{"formula": "AlN (aluminum nitride)", "case": "Pd dopant on an Al site, charge 0, spin 3/2, about C3v symmetry, nucleus: N with 4 Al at 1.89 to 1.91 Å, 3.07 Å from the atom with the most spin", "xc": "DFT-HSE06", "principal ¹⁴N hyperfine value (smallest in size) [MHz]": 0.89, "principal ¹⁴N hyperfine value (middle in size) [MHz]": 0.89, "principal ¹⁴N hyperfine value (largest in size) [MHz]": 2.17, "core-polarization part of the isotropic ¹⁴N hyperfine coupling [MHz]": -0.39}
{"formula": "SiH3Cl* → SiH2Cl* + H* over Ni-terminated δ-Ni2Si(100) (axes b < a < c) in the presence of 5.7 Cl per nm²", "case": "cell cross-section 1.05 nm^2", "xc": "rev-vdW-DF2", "remark": "the barrier may be too high, as the path starts above the reactants' lowest state", "Si-H distance in the transition state (breaking bond) [Å]": 2.50, "magnitude of the transition state's imaginary frequency (rigid slab) [cm-1]": 271, "net Bader charge on the adsorbate in the transition state [e]": -0.09, "zero-point correction to the forward barrier [eV]": -0.03}
{"formula": "amorphous InGaO_x (In/Ga = 1/2)", "case": "Ga atom (bonded to 4 O; 2.98 Å from the defect) at interstitial H (charge +1; as a hydroxyl; nearest metals Ga at 2.3 Å, Ga at 2.4 Å, In at 2.5 Å, Ga at 3.0 Å and In at 3.0 Å)", "xc": "LAK on r2SCAN geometries", "remark": "such values missed their lab check; a learned potential made the glass", "quadrupole coupling C_Q of ⁷¹Ga [MHz]": -16.7}
{"formula": "bilayer of MoSiGeN4 (N-Si-N-Mo-N-Ge-N from the bottom) on MoSiGeN4 (N-Ge-N-Mo-N-Si-N from the bottom) in AbBcBbA AbBcBbA stacking", "case": "stacking notation starts at the bottom, capitals mark anions", "xc": "optB86b-vdW", "remark": "not checked against measurements", "energy relative to AbBcBbA BcCaCcB stacking [meV per unit cell]": 64.88, "interlayer spacing between the facing atomic planes [Å]": 3.493}
{"formula": "hydroxylated (-111) face of monoclinic-phase HfO2 bearing 2.3 terminal and 2.3 bridging OH groups per square nanometer", "case": "Cl atom (bonded to Ge, and to Hf of the surface) of intact adsorbed GeCl4, at a coverage of 0.76/nm²", "xc": "PBEsol ΔSCF on r2SCAN+rVV10 geometries", "remark": "its lab check passed, but had no case like this; at best metastable, as a reacted form is lower", "core-level Cl 2p3/2 binding energy (from the vacuum level of the adsorbate-free surface, calibrated to one measured line) [eV]": 203.78}
{"formula": "InSb (space group F-43m) doped with 9.0×10²⁰ cm⁻³ C occupying 6.25% of the Sb sublattice", "case": "periodic dopant array, charge state q = 0, cell fixed to the undoped r2SCAN+rVV10 lattice, no SOC", "xc": "LAK on r2SCAN geometries", "remark": "the same calculation in HSE06 missed its lab check", "theoretical change in the band gap (undoped host with as many holes in jellium) [eV]": -0.004, "rise of the absorption edge (undoped host with as many holes in jellium) [eV]": 0.595, "optical effective mass (undoped host with as many holes in jellium) [m_e]": 0.408, "unscreened plasma energy (undoped host with as many holes in jellium) [eV]": 1.75}
{"formula": "In2O3 (Ia-3) with Ge on 1.56% of the In sites (4.8×10²⁰ cm⁻³)", "case": "periodic array of neutral dopants, site beside 6 O, at the undoped r2SCAN lattice, site symmetry -3, no spin-orbit coupling", "xc": "DFT-r2SCAN", "remark": "not checked against measurements", "theoretical band gap of the undoped host [eV]": 1.647}
{"formula": "amorphous-phase GeS2", "case": "one Cl2 molecule, TS geometry at one supercell's bottleneck, centred 1.77 Å from the nearest atom of the empty host, with a closest Cl–S contact of 3.04 Å", "xc": "r2SCAN+rVV10", "remark": "a learned potential made the glass; for the intact gas, which may also react with the glass; the gas reacts beyond the saddle; the barrier is only a lower bound for its path", "Bader charge of the molecule [e]": -0.06, "bond length in the molecule [Å]": 1.994, "largest displacement of an atom of the glass [Å]": 1.53, "strain energy of the glass [eV]": 0.82}
{"formula": "bare InP(110)", "case": "etch step CH3F(g) → CH3 (on 1 P) + F (on 1 In) (CH3F breaking its C-F bond), 1.47 nm² cell", "xc": "r2SCAN+rVV10", "remark": "not checked against measurements", "activation barrier (from the adsorbed state) [eV]": 0.64, "transition-state energy (relative to the separated reactants) [eV]": 0.16, "reverse barrier [eV]": 1.80}
{"formula": "rutile SnO2", "sg": "P42/mnm", "case": "Ca on Sn's site, charge +1, spin 3/2, about Cs symmetry, nucleus: Sn with 6 O at 1.97 to 2.14 Å, 2.14 Å from the atom with the most spin", "xc": "DD-PBE0 on HSE06 geometries", "remark": "the ground state is unsure", "net spin on the atom (in its Voronoi cell) [electrons]": -0.006}
{"formula": "a Si vacancy with added H near the interface of Si2N2O on Si(001)", "case": "3.5 Å into the Si from interface 1", "xc": "DFT-r2SCAN", "remark": "one site in one model; a nearby site is lower; a lower state of another sort isn't counted; a broken-symmetry spin state; not checked against measurements", "binding energy (positive if bound) relative to a free H atom (charge -1 before and after) [eV]": 3.24, "binding energy (positive if bound) relative to a free H atom (Fermi level at the CBM of Si) [eV]": 3.24}
{"formula": "single Fe adatom at a type-A step edge (square microfacet) of Cu(111)", "xc": "r2SCAN+rVV10", "energy at the step's foot relative to the terrace [eV]": -0.671}
{"formula": "amorphous InZnO_x (In/Zn = 1/1)", "case": "O atom (bonded to 4 In; 3.46 Å from the defect) at an O vacancy (charge 0; the missing O was bonded to 2 In and 2 Zn; nearest metals In at 1.7 Å, In at 2.0 Å, Zn at 2.1 Å, Zn at 2.5 Å and In at 3.6 Å)", "xc": "DFT-r2SCAN", "remark": "not checked against measurements; a learned potential made the glass; with the core hole its sign may differ", "initial-state O 1s binding-energy shift (relative to its element's mean in the defect-free film) [eV]": 0.05, "initial-state O 1s binding-energy shift (relative to the same atom without the defect) [eV]": -0.04}
{"formula": "dimer-reconstructed Si0.5Ge0.5(100) bearing OH on Si and H on Ge in all dimers, in an alternating left-right pattern along the row", "case": "surface Si atom (bonded to O, Si and Ge, and to O of the adsorbate; 1.4 Å below the adsorbate-free surface's top heavy atom) beside reacted RuO4 (split into O2Ru (on Ge and Si), O (on Si) and O (on Ge and Si)), at a coverage of 0.82/nm²", "xc": "r2SCAN ΔSCF on r2SCAN+rVV10 geometries", "remark": "its lab check passed, but had no case like this; one random arrangement of the alloy; other products may be lower", "core-level Si 2p3/2 binding energy (from the vacuum level of the adsorbate-free surface, calibrated to one measured line) [eV]": 104.90, "core-level Si 2p3/2 binding-energy shift (relative to the substrate's own line) [eV]": 1.26, "initial-state part of the Si 2p3/2 shift (relative to the substrate's own line) [eV]": 0.46, "final-state (screening) part of the Si 2p3/2 shift (relative to the substrate's own line) [eV]": 0.80}
{"formula": "one O atom on free-standing monolayer h-BN with a 21.8° tilt grain boundary of pentagons and heptagons containing B–B bonds", "case": "relaxed defect not equivalent on both faces, the upper face chosen by convention", "xc": "rev-vdW-DF2 on r2SCAN+rVV10 geometries", "remark": "r2SCAN+rVV10 missed the one such barrier measured; bonds of the sheet break open; only between two bound sites, not for getting free; leaving the opening costs more; partly strain, at r2SCAN+rVV10's lattice constant", "barrier to pass through the sheet from where it lands (from above) [eV]": 2.19, "barrier to pass through the sheet from where it lands (from below) [eV]": 1.15}
{"formula": "reaction Co(tmeda)Cl2* → Co(CH3N(CH3)CH2CHN(CH3)CH3)Cl2* + H* on Si-terminated CoSi2(111) precovered with 8.1 H per nm²", "case": "1.49 nm² cell, tmeda: tetramethylethylenediamine", "xc": "r2SCAN+rVV10//rev-vdW-DF2", "remark": "the same calculation in rev-vdW-DF2 missed its lab check on clean surfaces' barriers; the layer has a lower arrangement that the search missed; the barrier may be too low, as DFT didn't follow the whole path", "energy of the transition state relative to the gas-phase reactant [eV]": -0.10}
{"formula": "InGaZnO4 (IGZO)", "sg": "No. 10", "case": "N dopant on an O site adjacent to a Li dopant on a Zn site, cation-ordered structure, O site coordinated by 2 Ga + 2 Zn (mean distance 2.03 Å), total magnetic moment 1 μB for q = -1 and 0 μB for q = -2", "xc": "DD-r2SCAN + one-dimensional multiphonon theory with HSE06 coupling", "remark": "the pair isn't bound at some charges; other routes probably dominate; depends on where the coupling is taken; such values missed their lab check badly, and real capture can be far faster", "direct multiphonon capture cross-section at 300 K (hole capture at charge -2) [cm²]": 4.3e-24}
{"formula": "the reaction MoCp2Cl2* → Mo(cyclo[CCHCHCHCH])CpCl2* + H* on Mo(110) precovered with 6.8 Cl per nm²", "case": "1.75 nm² cell", "xc": "harmonic transition-state theory on optB88-vdW//rev-vdW-DF2", "remark": "the same calculation in rev-vdW-DF2 missed its lab check on clean surfaces' barriers; any barrier to entering the layer is left out; may be too fast, as any rise to the separated fragments isn't counted", "log10 of the reaction probability per collision from the gas (300 °C, if the layer doesn't block it)": 0.0}
{"formula": "4H-silicon carbide", "case": "Cl dopant on a C site adjacent to an As dopant on a Si site, Si at the h site, C at the k site, total moment 0 μB for q = +2 and 1 μB for q = +1, metastable geometry for q = +1", "xc": "DD-r2SCAN", "transition level above valence band (+2/+1) [eV]": 2.49, "transition level below conduction band (+2/+1) [eV]": 1.01}
{"formula": "aqueous-phase scission of the molybdenum–oxygen bond in MoO2(OH)-OMoO2OH (a molecular model for MoO3) by HF", "case": "1 additional explicit water molecule(s), 1 M etchant, pathway starting with coordination of the new group to the metal", "xc": "ωB97M-V/C-PCM//B3LYP-D4", "remark": "this method missed its lab check; no saddle was found, so a constrained structure stands in for it; includes the metal's uptake of water; the metal may hold too few waters; forms with a further bridge, which can be much lower, were left out", "Gibbs energy of the second transition state relative to the separated reactants (Mo-O breaks, 25 °C) [kJ/mol]": 27.5}
{"formula": "the reaction Ti(NH3)CpCl* → Ti(HCl)(NH2)(Cp)* on N/Ti-terminated TiN(100)", "xc": "harmonic transition-state theory on optB88-vdW//rev-vdW-DF2", "remark": "the same calculation in rev-vdW-DF2 missed its lab check on barriers; the path's real top is probably higher; probably too high; only an estimate, as no saddle converged", "log10 of the forward rate constant in s⁻¹ (200 °C)": -17.4, "log10 of the forward rate constant in s⁻¹ (300 °C)": -12.1, "log10 of the forward rate constant in s⁻¹ (400 °C)": -8.5}
{"formula": "wurtzite GaN", "sg": "P63mc", "case": "Mn on Ga's site next to P on N's site, charge 0, spin 2, about C3v symmetry, nucleus: Mn with 3 N at 1.99 Å and 1 P at 2.24 Å, part of the defect and with the most spin", "xc": "DD-PBE0 on HSE06 geometries", "remark": "not checked against measurements", "quadrupole coupling eQVzz/h of ⁵⁵Mn [MHz]": 130}
{"formula": "non-crystalline Al2O3 layer over a non-crystalline InGaZn4O7 underlayer", "case": "Al atom (bonded to 4 O at 1.69 to 1.95 Å; 3.2 Å from the defect's centre; 0.3 Å into the amorphous InGaZn4O7 from the interface) at an O vacancy (charge 0; 1.0 Å into the amorphous InGaZn4O7 from the interface) in a stack", "xc": "PBEsol ΔSCF on HSE06 geometries", "remark": "atoms' shifts narrowly missed their lab check; one small model of the interface; includes a wider rearrangement of the stack; atoms move off their sites; the frozen core made Al's shifts 12% off in test molecules", "core-level Al 2p binding-energy shift (relative to the same atom without the defect) [eV]": 0.38, "initial-state part of the Al 2p shift (relative to the same atom without the defect) [eV]": 0.43, "final-state (screening) part of the Al 2p shift (relative to the same atom without the defect) [eV]": -0.05}
{"formula": "reaction Si(SiH3)F2-SiH3 + H2O (Si-Si cleavage, aqueous, Si cluster model)", "case": "associative mechanism, in pure water, 6 extra water molecules treated explicitly", "xc": "PBE0-D3(BJ)/SMD//B3LYP-D4", "remark": "this method missed its lab check; in ωB97M-V/SMD it lies below a neighboring minimum, so is no barrier from that side", "Gibbs energy of the third transition state relative to the separated reactants (2 H transfers, 25 °C) [kJ/mol]": 56.5}
{"formula": "beta-Ga2O3", "sg": "C2/m", "case": "Ti on Ga's site next to interstitial O, charge 0, spin 1/2, on the Ga site with 6 O at a mean 2.00 Å, about C1 symmetry, nucleus: Ga with 4 O at 1.83 to 1.90 Å, 2.38 Å from the atom with the most spin", "xc": "DFT-HSE06", "remark": "this charge is never the stable one; the isotropic part lacks core polarization", "principal ⁶⁹Ga hyperfine value (smallest in size) [MHz]": -33.9, "principal ⁶⁹Ga hyperfine value (middle in size) [MHz]": -34.9, "principal ⁶⁹Ga hyperfine value (largest in size) [MHz]": -37.0}
{"formula": "amorphous In-Ga-Zn-O (In:Ga:Zn = 1:4:1)", "case": "O atom (bonded to 3 Ga; 3.75 Å from the defect) at an O vacancy (charge 0; the missing O was bonded to 3 Ga; nearest metals Ga at 1.5 Å, Ga at 1.7 Å, Ga at 2.5 Å, Ga at 3.3 Å and Ga at 3.5 Å)", "xc": "HSE06 on r2SCAN geometries", "remark": "such values missed their lab check; a learned potential made the glass", "quadrupole coupling C_Q of ¹⁷O [MHz]": 6.43}
{"formula": "amorphous In-Zn oxide (In:Zn = 1:5)", "case": "O atom (bonded to 1 In and 3 Zn; 3.91 Å from the defect) at interstitial H (charge -1; as H on metal; nearest metals Zn at 1.7 Å, Zn at 1.7 Å, Zn at 2.1 Å, Zn at 2.6 Å and In at 3.1 Å)", "xc": "DFT-r2SCAN", "remark": "such values missed their lab check; a learned potential made the glass; usually not the lowest form at this charge; the sign means little, as η is near 1", "quadrupole coupling C_Q of ¹⁷O [MHz]": -2.12, "field-gradient asymmetry η": 0.90}
{"formula": "reaction GeH2(GeH3)-GeH3 + H2O (Ge-Ge cleavage, aqueous, Ge cluster model)", "case": "direct path (no adduct), 1 extra explicit water, pure water", "xc": "PBE0-D3(BJ)/SMD//B3LYP-D4", "remark": "this method missed its lab check; a lower path may exist; ωB97M-V's barriers for Ge and SiGe are far above those from measured etch rates", "Gibbs energy barrier at 25 °C (largest rise from the reactants or any minimum reached first) [kJ/mol]": 186.7, "log10 of the Eyring rate per bond in s⁻¹ (25 °C, in pure water)": -19.9}
{"formula": "the reaction HCOOH* → HCO* + OH* on Rh(111) precovered with 2.5 Me-amd per nm²", "case": "1.57 nm² cell, Me-amd: N,N'-dimethylacetamidinate", "xc": "harmonic transition-state theory on optB88-vdW//rev-vdW-DF2", "remark": "the same calculation in rev-vdW-DF2 missed its lab check on clean surfaces' barriers; the barrier may be too high, as the path starts above the reactants' lowest state; any barrier to entering the layer is left out", "log10 of the reaction probability per collision from the gas (300 °C, if the layer doesn't block it)": -0.6}
{"formula": "BN", "sg": "F-43m", "case": "La on B's site, charge +2", "xc": "DFT-PBEsol", "remark": "from a small supercell, whose images affect the defect strongly", "on-site force constant of La (softest direction) [eV/Å²]": 30.5, "on-site force constant of La (intermediate direction) [eV/Å²]": 30.5, "on-site force constant of La (stiffest direction) [eV/Å²]": 62.0}
{"formula": "dissociation of adsorbed SiH2F into adsorbed SiHF and H on Ni/Si-terminated NiSi(010) (b < a < c setting)", "xc": "rev-vdW-DF2", "remark": "not checked against measurements; a bond is so stretched that an adsorbate may be little more than its pieces", "reaction energy (each species adsorbed separately) [eV]": -0.54}
{"formula": "second reaction intermediate of aqueous-phase cleavage of SiH(SiH3)2-SiH3, a silicon cluster model, at the Si-Si bond by the F⁻ anion", "case": "1 further explicit water, etchant at 1 mol/L, associative path; at this point: with the bond broken and a new group on the center", "xc": "B3LYP-D4/C-PCM", "Si-Si distance (bond to the leaving group) [Å]": 3.629, "Si-F distance (new bond) [Å]": 1.674, "angle between the new bond and the bond to the leaving group [degrees]": 171}